DFT results

According to RPBE, Ti substituting for Cu at the (101)[010] symmetric tilt grain boundary in θ-CuAl<sub>2</sub> (solute coverage 1.08 atoms/nm²) (remark: not checked against measurements; a lower structure of the clean boundary exists) has a segregation energy from the same sort of site in bulk CuAl<sub>2</sub> (negative if bound) at the most stable site of -0.23 eV.